Simulation summary

Crystal; Symmetry; System; Method; Remark; Result
diffusion of the pair of substitutional Cu and a vacancy on Si sites along the (114)[1-10] symmetric tilt grain boundary in C11b MoSi2; -; -; DFT-PBEsol; not checked against measurements; energy of the defect at the boundary minus that of the same defect in bulk MoSi₂ -3.78 eV
gas-phase ligand exchange Rh(EtCp)(chd) + Al(CH3)3 → Rh(CH3)(chd) + Al(EtCp)(CH3)2; -; chd: 1,3-cyclohexadiene; PBE0-D3(BJ)//ωB97X-D3(BJ); not checked against measurements; enthalpy of the singlet transition state for step 1 of 2 relative to the separated reactants at 298 K 51.1 kJ mol⁻¹
the aqueous cleavage of the Si-O bond of Si(CH3)(OH)2-OSi(OH)3 (a cluster model of a low-k organosilicate) by H2F3⁻; -; 3 further explicit waters, etchant at 1 mol/L, associative path; PBE0-D3(BJ)/SMD//B3LYP-D4; this method missed its lab check; "free energy of the pre-reaction complex with respect to the isolated reactants at 25 °C -5.2 kJ mol⁻¹; free energy of activation from the separated reactants to the first transition state at 25 °C (Si–F bond formation with 2 hydrogen transfers) 61.3 kJ mol⁻¹; relative Gibbs energy of intermediate 1 (adduct, 25 °C, separated reactants = 0) 49.9 kJ mol⁻¹; relative free energy at 25 °C of the adduct formed as the second intermediate, with the sum of the isolated reactants set to zero 46.1 kJ mol⁻¹; G(TS3, Si-O breaking) − ΣG(isolated reactants) at 25 °C 51.0 kJ mol⁻¹; ΔG of the product complex vs. separated reactants (25 °C) -9.3 kJ mol⁻¹"
bare Ge(100), with buckled dimers (p(2×2)); -; "C atom (bonded to N and 2 C; one of 2 alike) of intact adsorbed benzotriazole, coverage 0.78 per nm²"; HSE06 ΔSCF on r²SCAN+rVV10 geometries; "not checked against measurements; less sure, as electrons probably drifted into a level that the hole pulls down"; core-level C 1s binding-energy shift (relative to C bonded to N and 2 C in gaseous benzotriazole, a mean over 2 such atoms) -0.15 eV
zinc-blende ZnTe; -; P–H complex (P_Te–Hᵢ), ground-state configuration in each charge state; DFT-HSE06; "the pair may not be bound; not checked against measurements"; "Ω_rel for q = -2 with E_F at the valence-band maximum -13.0 Å^3; relaxation volume in charge state -2 with the Fermi level at the conduction band minimum -48.1 Å^3; minimum dE_f/dε over defect orientations for biaxial tensile strain in the (001) plane, q = -2, E_F at the VBM 21 meV/%; (dE_f/dε_∥)_max over orientations, (001) biaxial strain, tension positive, q = -2, E_F = E_VBM 48 meV/%; strain derivative of the defect formation energy for uniaxial stress along [110] (tensile strain positive), charge state -2, E_F at the VBM, minimum over defect orientations 6 meV/%; formation energy change per unit tensile strain under [110] uniaxial stress, highest value over orientations, q = -2, E_F at the valence band maximum 30 meV/%"
zirconium(IV) carbide; Fm-3m, No. 225; Ag incorporated on the Zr sublattice (AgZr), chemical potentials bounded by the elemental phases or spontaneous vacancy formation, competing compounds not considered; DFT-r2SCAN; not checked against measurements; "solution energy of Ag under Zr-rich conditions, relative to bulk Ag 6.55 eV; solution energy of Ag under C-rich conditions, relative to bulk Ag 5.41 eV"
non-crystalline In-Ga oxide of metal composition In:Ga = 1:5; -; "Ga atom (bonded to 5 O; 3.59 Å from the defect) at an O vacancy holding one H (charge +1; as H on metal; the missing O was bonded to 3 Ga; nearest metals Ga at 1.8 Å, Ga at 2.0 Å, Ga at 2.1 Å, Ga at 3.1 Å and Ga at 3.6 Å)"; DFT-r2SCAN; "such values missed their lab check; a learned potential made the glass"; "⁷¹Ga quadrupolar coupling constant C_Q 26.9 MHz; electric-field-gradient (EFG) asymmetry η 0.18"
F-43m BP with [Se_P] = 1.3×10²¹ cm⁻³ (3.12% of P sites); -; neutral dopants in a periodic supercell, undoped r2SCAN lattice parameters, without SOC; HSE06 on r²SCAN geometries; not checked against measurements; E_F − E_CBM 0.291 eV
reaction Ni(CH2CHCH2)(Cp)* → Ni(Cp)* + CH2CHCH2* on Ni-terminated δ-Ni2Si(100) (axes b < a < c) precovered with 22.9 Ni per nm²; -; A = 1.05 nm²; RPBE//rev-vdW-DF2; "the barrier may be too high, as the path starts above the reactants' lowest state; the program warned about an electronic state; no saddle was found on the path; the clean surface's value is doubtful"; highest energy along the proposed pathway minus the clean-surface value, both relative to the gas phase -0.24 eV
a regular Si-Si bond with added 2 Cl near the interface of SiO2 on Si(001) (model 2); -; 1.9 Å into the Si from interface 1; HISS; "one site in one model; one charge is only metastable; the defect moves or rebonds away from this site; its rebonding leaves an atom further out short of a bond; the same calculation in HSE06 missed its lab check"; defect level (+2/+1) above E_V of silicon -0.20 eV
C; Fd-3m; Ni on C's site, charge 0, spin 1, about C3v symmetry, nucleus: C with 4 C at 1.52 to 1.55 Å, 2.47 Å from the atom with the most spin, mean of 3 alike; r²SCAN on HSE06 geometries; -; Voronoi atomic spin population ρ -0.005 electrons
O vacancy close to the o-HfO₂(100)/a-Al₂O₃ heterointerface; -; 5.8 Å into orthorhombic HfO₂ from interface 2, site bonded to 3 Hf; DFT-r2SCAN; "one site in one model; the same calculation in HSE06 missed its lab check"; "effective U for charge state +1 0.51 eV; effective U for charge state 0 1.18 eV; effective U for charge state -1 -0.02 eV"
distorted cubic TaN(100) without adsorbates; -; "surface Ta atom (bonded to 5 N, and to C of the adsorbate; 2.6 Å below the adsorbate-free surface's top heavy atom) beside reacted CF2 (split into C (on N and Ta) and 2 × F (on Ta)), coverage = 0.65/nm2"; r²SCAN ΔSCF on r²SCAN+rVV10 geometries; "its lab check passed, but had no case like this; the thin slab distorts; the surface is metastable, as it has a lower form; the slab is probably too thin, so it may be 0.4 eV off; its calibration, in a metal, may not carry over; other products may be lower"; Ta 4f7/2 binding energy (referenced to the Fermi level, calibrated to one measured line) 23.42 eV
beta-gallium sesquioxide; -; Zn incorporated on the Ga sublattice (ZnGa), Ga site surrounded by 4 O atoms averaging 1.84 Å away, m_tot(q = +1) = 2 μB, m_tot(q = 0) = 1 μB, q = 0 not in its ground-state configuration; HISS; such barriers missed their lab check, and real ones can be far lower; Marcus barrier for electron capture in charge state +1 1.38 eV
V_Si near the SiO₂/Si₀.₂₅Ge₀.₇₅(001) interface (Si₀.₂₅Ge₀.₇₅ strain-relaxed); -; Si₀.₂₅Ge₀.₇₅ side of interface 1, d = 2.4 Å, NN = 2 Ge + 2 Si; DFT-HSE06; one site in one model; "net spin moment, q = -1 1 μB; shortest Si–Si internuclear distance across the vacancy with defect charge q = -1 2.35 Å; Hirshfeld spin population of the most spin-polarized atom, Ge, charge state -1 0.44 μB"
first transition state for W-O bond cleavage by F⁻ in the WO₃ cluster model WO₂(OH)-OWO₂OH in water; -; "4 further explicit waters, etchant at 1 mol/L, a path on which the metal first binds the new group; at this point: W-F forms and H transfer"; B3LYP-D4/C-PCM; -; "distance between the central W and the leaving O 1.912 Å; magnitude of the imaginary frequency ν‡ 120 cm⁻¹; W-F distance (forming bond) 2.465 Å; angle of the bond being formed to the leaving-group bond 73 °"
divanadium nitride; P-31m, No. 162; vacancy-mediated migration of Rh, substituting for V, as a complex with a vacant V site; DFT-r2SCAN; this method missed its lab check; diffusion activation energy at constant vacancy concentration 2.21 eV
cristobalite-like germanium(IV) selenide; I-42d, No. 122; F incorporated on the Se sublattice (FSe); DD-RSH-CAM; -; "nearest-neighbour F–Ge distance, charge state -3 1.73 Å; F off-site displacement, q = -3 1.18 Å"
nonpolar orthorhombic Pbcn Hf₀.₅Zr₀.₅O₂ co-doped with 6.25% Sc on the cation sublattice and 3.12% H on the anion sublattice; -; zero stress, one Hf₁₅Zr₁₅Sc₂O₆₂H₂ special quasirandom structure (SQS); HSE06 on r²SCAN+rVV10 geometries; not checked against measurements; total energy difference with respect to the polar Pca2_1 polymorph 36.5 meV per formula unit
orthorhombic ZrO₂ (Pca21, No. 29) with 6.25% of its cations replaced by Al, one (001) cation plane being filled before the adjacent one is started, and 1.56% of its O sites left vacant to balance the charge; -; at zero stress, Zr₃₀Al₂O₆₃ supercell without domain walls, tensor axes: 1 long axis, 3 along P (P = 0 in fluorite); DFT-r2SCAN; not checked against measurements; "elastic constant C44 71 GPa; elastic constant C55 57 GPa; elastic constant C66 104 GPa"
amorphous In-Ga-Zn-O (In:Ga:Zn = 1:1:2); -; "O atom (bonded to 1 In, 1 Ga and 2 Zn; 3.87 Å from the defect) at an O vacancy (charge +2; the missing O was bonded to 4 In; nearest metals In at 2.3 Å, In at 2.4 Å, In at 2.4 Å, Zn at 2.8 Å and In at 3.3 Å)"; LAK on r²SCAN geometries; "such values missed their lab check; a learned potential made the glass; includes a lasting rearrangement of the glass"; ¹⁷O C_Q 2.83 MHz
acetic acid adsorbed on bare tetragonal SrTiO3(001), TiO2-ended; -; molecular adsorption, coverage 0.83 nm⁻²; RPBE-D3//r²SCAN+rVV10; "the real surface's reconstruction is left out; at best metastable, as a reacted form is lower in r2SCAN+rVV10"; binding energy to the surface (negative if bound) -0.74 eV
bare (110) surface of rutile SnO₂; -; "etch step *Sn + *OH + HCl(g) → *Sn-Cl + H2O(g) (HCl turning OH into H2O; once the site has reacted with 1 HCl), in-plane cell area of 1.29 nm²"; HSE06-D3(BJ)//r²SCAN+rVV10; "not checked against measurements; sensitive to the slab's thickness"; "energy of reaction for infinitely separated reactants and products 0.97 eV; reaction energy from separated reactants to separated products at the most favorable site found 0.02 eV; energy change on forming the adsorbed products from the separated reactants -1.13 eV"
Al₂O₃(0001) (α phase, clean surface); -; ordered monolayer of the phosphonic acid C6H2F5O3P (R-PO(OH)2 → RPO3H* + H*, R = pentafluorophenyl, H* on a surface anion), molecular coverage 3.41 nm⁻², 2 per periodic cell; rev-vdW-DF2; "not checked against measurements; protons moved, so the layer isn't quite the equation's product; includes a rearrangement of the surface"; "reaction energy per molecule relative to the uncoated surface and gas-phase molecules (negative = favorable) -4.04 eV; ΔE_rxn per unit area (vs uncoated surface + gas, negative if exothermic) -13.8 eV/nm²"
tantalum heminitride; P-31m, No. 162; Zr incorporated on the Ta sublattice (ZrTa); DFT-r2SCAN; not checked against measurements; defect formation energy of dissolved Zr, chemical potentials fixed by bulk Zr and bulk Ta -0.62 eV
1L H-MoTe₂ on polar 1L Ga₂Te₃ (α-In₂Se₃ type); -; 2×2 on √3×√3 cells, rotated by 30°, the polar layer strained to fit, the polar layer's dipole towards H-MoTe2, which lies on its fourfold side; r²SCAN+rVV10; not checked against measurements; computed band-gap energy 0.38 eV
bare, unpassivated (100) TiN; -; "surface Ti atom (bonded to 5 N, and to N of the adsorbate; 0.1 Å below the adsorbate-free surface's top heavy atom) beside intact adsorbed MeNH2, coverage = 0.86/nm2"; PBEsol ΔSCF on r²SCAN+rVV10 geometries; "its lab check passed, but had no case like this; its calibration, in a metal, may not carry over"; Ti 2p3/2 binding energy (referenced to the Fermi level, calibrated to one measured line) 454.87 eV
pristine NiSi(010) in the Pnma setting with b as the smallest lattice parameter; -; "F atom (bonded to C; one of 3 alike) of intact adsorbed CF3, coverage = 0.89/nm2"; PBEsol ΔSCF on r²SCAN+rVV10 geometries; "not checked against measurements; the thin slab distorts; the surface is metastable, as it has a lower form; at best metastable, as a reacted form is lower"; F 1s binding energy shift relative to F bonded to H in gas-phase HF (work function of the adsorbate-free surface added) -2.91 eV
amorphous Ta₂O₅ with a surface OH density of 4.7 nm⁻²; -; "Cl atom (no bond to the surface; accepting 3 H bonds from O) of reacted SiCl4 (split into Cl3Si (on O) and Cl (with no bond to the surface)), coverage = 0.79/nm2"; r²SCAN ΔSCF on r²SCAN+rVV10 geometries; "not checked against measurements; one small patch, and a learned potential made the glass; the surface is metastable, as it has a lower form; other products may be lower"; "ΔBE(Cl 2p3/2) vs. Cl bonded to Si in SiCl₄(g) -5.16 eV; initial-state contribution to the chlorine 2p3/2 chemical shift from chlorine bonded to silicon in SiCl₄ vapour -3.69 eV; final-state effect on the Cl 2p3/2 core-electron binding energy shift from Cl bonded to Si in gaseous SiCl₄ -1.47 eV"
non-crystalline In-Zn oxide of metal composition In:Zn = 2:1; -; "O atom (bonded to 4 In; to 3 In without the defect; 3.56 Å from the defect) at interstitial H (charge +1; as a hydroxyl; nearest metals In at 2.6 Å, In at 2.7 Å, In at 2.8 Å, In at 2.9 Å and In at 3.0 Å)"; HSE06 on r²SCAN geometries; "such values missed their lab check; a learned potential made the glass"; ¹⁷O C_Q 3.55 MHz
Mg-Si co-doped wurtzite AlN with 8.33% Mg and 8.33% Si on the cation sites; -; (0001) film, equibiaxial strain -2%, one SQS realization (Al₄₀Mg₄Si₄N₄₈), lowest unconstrained path found for polarization switching in 48 f.u.; r²SCAN+rVV10; not checked against measurements; switching barrier E_b 90.0 meV per formula unit
fluorinated anatase TiO2(101), with 5.2 terminal F and 5.2 bridging F per nm²; -; recoil ejection of O from the surface, one trajectory with 11.64 eV imparted along the outward normal to O lying 1.99 Å below the uppermost atom and held to the surface by 3 O-Ti bonds, 1.16 nm² surface cell at 0 K; r²SCAN molecular dynamics; -; "height gained by the oxygen atom after 61.01 fs 3.50 Å; height gained by the oxygen atom after 88.01 fs 4.03 Å"